Calculated properties

According to WC, NiSiO3 (R-3) (-2.25% uniaxial strain along [0001], other dimensions held) has a highest spin moment of any atom of 1.577 μ_B.